| compound | space group | case | theory | remark | result |
|---|---|---|---|---|---|
| AlCoFeMnSc<sub>2</sub> | #11 | 1/1 SL | rMS-RPBEl | - | electronic DOS in a window of about ±0.4 eV centered on the Fermi energy 0.865 states/eV per atom; degree of spin polarisation around E<sub>F</sub> -11.81 %; maximum site-projected spin moment 1.827 μ_B |
| ordered GaP<sub>0.5</sub>Sb<sub>0.5</sub> | #12 | - | DFT (r2SCAN) | - | electronic DOS in a window of about ±0.4 eV centered on the Fermi energy 0.381 states/eV per atom |
| FeCoYSi<sub>2</sub> | #119 | - | DFT (r2SCAN) | - | electronic DOS in a window of about ±0.4 eV centered on the Fermi energy 0.491 states/eV per atom |
| TiZrHfN | #8 | 2/2 SL | DFT-PBEsol | - | electronic DOS in a window of about ±0.4 eV centered on the Fermi energy 0.734 states/eV per atom |
| YSiGe | #13 | 2/2 SL | DFT (r2SCAN) | - | electronic DOS in a window of about ±0.4 eV centered on the Fermi energy 0.344 states/eV per atom |
| Cu3Au-type Ir<sub>3</sub>Ti | - | - | DFT (r2SCAN) | - | electronic DOS in a window of about ±0.4 eV centered on the Fermi energy 0.687 states/eV per atom |
| Ti2Pt | I4/mmm | - | DFT-PBEsol | - | electronic DOS in a window of about ±0.4 eV centered on the Fermi energy 0.730 states/eV per atom; arithmetic mean of the Voigt and Reuss shear moduli 79.71 GPa; E<sub>VRH</sub> 207.9 GPa; elastic stiffness coefficient c<sub>11</sub> 260.9 GPa; elastic stiffness coefficient c<sub>12</sub> 144.0 GPa; elastic stiffness coefficient c<sub>13</sub> 136.7 GPa |
| Y<sub>6</sub>AlMgC<sub>2</sub> | #123 | 1/1 SL | DFT-PBEsol | - | electronic DOS in a window of about ±0.4 eV centered on the Fermi energy 0.764 states/eV per atom; arithmetic mean of the Voigt and Reuss shear moduli 52.69 GPa; E<sub>VRH</sub> 128.3 GPa; isotropic Poisson ratio (VRH) 0.218; longitudinal acoustic velocity (polycrystalline average) 5.806 km/s; polycrystalline transverse sound velocity 3.487 km/s |
| GaAgCuRuSc<sub>4</sub> | #160 | 1/1 SL | r2SCAN-L | - | electronic DOS in a window of about ±0.4 eV centered on the Fermi energy 0.612 states/eV per atom |
| LaCaSe<sub>2</sub> | #123 | - | WC | - | electronic DOS in a window of about ±0.4 eV centered on the Fermi energy 0.362 states/eV per atom |
| InTi<sub>4</sub> | #71 | - | rSCAN | - | electronic DOS in a window of about ±0.4 eV centered on the Fermi energy 1.155 states/eV per atom |
| AlSe | #225 | - | DFT-PBEsol | - | electronic DOS in a window of about ±0.4 eV centered on the Fermi energy 0.418 states/eV per atom |
| ordered NiZr<sub>0.5</sub>Ti<sub>0.5</sub> | #6 | 1/1 SL | optB88-vdW | - | electronic DOS in a window of about ±0.4 eV centered on the Fermi energy 0.870 states/eV per atom |
| Hf2TiN | Cmmm | - | DFT (LDA) | - | electronic DOS in a window of about ±0.4 eV centered on the Fermi energy 0.590 states/eV per atom |
| InAgS<sub>2</sub> | #166 | - | DFT-PBEsol | doubtful: the average over energy may be far from the value at the Fermi level itself, and can even change the other way | electronic DOS in a window of about ±0.4 eV centered on the Fermi energy 0.243 states/eV per atom |
| ordered Hf<sub>0.5</sub>Ti<sub>0.5</sub>Te<sub>2</sub> | #10 | - | r2SCAN+D3(BJ) | - | electronic DOS in a window of about ±0.4 eV centered on the Fermi energy 0.381 states/eV per atom |
| Au<sub>4</sub>PdSr | #187 | - | DFT (r2SCAN) | - | electronic DOS in a window of about ±0.4 eV centered on the Fermi energy 0.268 states/eV per atom |
| L12 Rh<sub>3</sub>Ti | - | - | OFR2 | - | electronic DOS in a window of about ±0.4 eV centered on the Fermi energy 0.900 states/eV per atom |
| MoCs<sub>2</sub>I<sub>3</sub>Br<sub>3</sub> | #156 | 1/1 SL | DFT (r2SCAN) | - | electronic DOS in a window of about ±0.4 eV centered on the Fermi energy 0.456 states/eV per atom; degree of spin polarisation around E<sub>F</sub> 82.91 %; maximum site-projected spin moment 1.882 μ_B |
| ordered Mg<sub>0.5</sub>Cd<sub>0.5</sub>Sc<sub>2</sub>O | #166 | 1/1 SL | MS-PBEl | - | electronic DOS in a window of about ±0.4 eV centered on the Fermi energy 0.582 states/eV per atom |
| PbInLu<sub>6</sub>C<sub>2</sub> | #123 | 1/1 SL | DFT (r2SCAN) | - | electronic DOS in a window of about ±0.4 eV centered on the Fermi energy 0.277 states/eV per atom |
| Cu<sub>3</sub>Pd<sub>2</sub>Ni<sub>2</sub>Mn | #99 | 1/1 SL | mBEEF | - | electronic DOS in a window of about ±0.4 eV centered on the Fermi energy 0.727 states/eV per atom; degree of spin polarisation around E<sub>F</sub> -29.15 %; maximum site-projected spin moment 3.882 μ_B |
| GaCuAgSc | #216 | - | DFT-PBEsol | - | electronic DOS in a window of about ±0.4 eV centered on the Fermi energy 0.367 states/eV per atom; arithmetic mean of the Voigt and Reuss shear moduli 25.94 GPa; E<sub>VRH</sub> 72.23 GPa; elastic stiffness coefficient c<sub>11</sub> 125.2 GPa; elastic stiffness coefficient c<sub>12</sub> 105.2 GPa; elastic stiffness coefficient c<sub>44</sub> 48.02 GPa |
| Cu<sub>3</sub>SrSi | #129 | - | DFT (r2SCAN) | - | electronic DOS in a window of about ±0.4 eV centered on the Fermi energy 0.420 states/eV per atom |
| ZnCo<sub>4</sub>Fe<sub>2</sub>Si | #123 | 1/1 SL | WC | - | electronic DOS in a window of about ±0.4 eV centered on the Fermi energy 0.522 states/eV per atom; degree of spin polarisation around E<sub>F</sub> -15.04 %; maximum site-projected spin moment 2.747 μ_B |
| MoWAl10 | P312 | 1 + 1 superlattice | mBEEF | - | electronic DOS in a window of about ±0.4 eV centered on the Fermi energy 0.179 states/eV per atom |
| C15 Co<sub>2</sub>Nb | - | - | MS2 | - | electronic DOS in a window of about ±0.4 eV centered on the Fermi energy 1.357 states/eV per atom |
| hexagonal Cr<sub>2</sub>N | - | - | TASK | - | electronic DOS in a window of about ±0.4 eV centered on the Fermi energy 0.997 states/eV per atom |
| ordered TaMo<sub>1.5</sub>W<sub>1.5</sub> | #47 | 1/1 SL | DFT (r2SCAN) | - | electronic DOS in a window of about ±0.4 eV centered on the Fermi energy 0.420 states/eV per atom |
| Ir<sub>2</sub>VTa | #123 | 2/2 SL | DFT (r2SCAN) | - | electronic DOS in a window of about ±0.4 eV centered on the Fermi energy 0.899 states/eV per atom |
| InMg<sub>2</sub>CaO | #123 | - | OFR2 | - | electronic DOS in a window of about ±0.4 eV centered on the Fermi energy 0.305 states/eV per atom |
| 1T-CrTe<sub>2</sub> | - | - | DFT (LDA) | - | electronic DOS in a window of about ±0.4 eV centered on the Fermi energy 0.550 states/eV per atom; degree of spin polarisation around E<sub>F</sub> 50.53 %; maximum site-projected spin moment 2.325 μ_B; E<sub>MCA</sub>/V (easy axis positive) -1.740 MJ/m³; element-resolved orbital moment for the most magnetic element -0.004 μ_B |